Computed values

Within LAK on r2SCAN geometries, an O atom (bonded to 1 In, 1 Ga and 2 Zn; 2.67 Å from the defect) at interstitial H (charge +1; as a hydroxyl; nearest metals Zn at 2.4 Å, In at 2.6 Å, In at 2.7 Å, Ga at 2.9 Å and In at 3.4 Å) in low-density amorphous InGaZnO4 (5.53 g/cm³) (remark: such values missed their lab check; a learned potential made the glass; includes a lasting rearrangement of the glass) is found to have a quadrupole coupling C_Q of ¹⁷O of 3.43 MHz.